Calculated properties

the gas-phase dissociation CuCp(thf) → CuCp + THF, thf: tetrahydrofuran
functional: PBE0-D3(BJ)//ωB97X-D3(BJ)
remark: not checked against measurements
energy required to break the bond at T = 0 K: 1.08 eV

a free-standing (110) film of 8 cation layers cut from cubic (fluorite, Fm-3m) CeO2, with 6 H2O taken up on each face per 42 Å² cell
functional: r2SCAN+rVV10
remark: not checked against measurements
surface stress f along the 5.43 Å cell axis (f > 0 for tension): 0.12 N/m
surface stress ⊥ 5.43 Å cell edge (+ tensile, − compressive): -0.22 N/m
shear surface stress along the 5.43 Å cell edge (absolute value): 0.00 N/m

In-Ga-Zn oxide (amorphous, 1:3:6 metal atomic ratio), Zn atom (bonded to 4 O; 2.85 Å from the defect) at interstitial H (charge +1; as a hydroxyl; nearest metals Ga at 2.4 Å, In at 2.6 Å, In at 2.6 Å, Zn at 2.7 Å and Zn at 2.9 Å)
functional: r²SCAN
remark: such values missed their lab check; a learned potential made the glass
⁶⁷Zn quadrupole coupling constant (C_Q): -21.0 MHz
η (EFG): 0.86

tetragonal (P42/nmc) ZrO2 with Sc on 6.25% of the cation sites and compensating vacancies on 1.56% of the O sites, stress-free, one quasi-random Zr30Sc2O63 cell
functional: HSE06 on r2SCAN+rVV10 geometries
remark: the same calculation in r2SCAN+rVV10 missed its lab check
E − E_Pca2_1: 16.8 meV per formula unit